First-principles data

compound	system	theory	remark	stable charge with the Fermi level at the VBM of Ge [e]	stable charge with the Fermi level at the CBM of Ge [e]
a Ge vacancy near the interface of HfO2 on Ge(001)	4.7 Å into the Ge from interface 1, the upper (001) face of Ge against HfO2, at a site bonded to 4 Ge	TASK	one site in one model; shallow levels aren't counted	0.00	-2
threefold-coordinated Ge atom with one dangling bond and three O neighbours, near the interface between GeO2 and Ge(110)	2.0 Å into the amorphous GeO2 from interface 2	HISS	one site in one model; shallow levels aren't counted	1	-1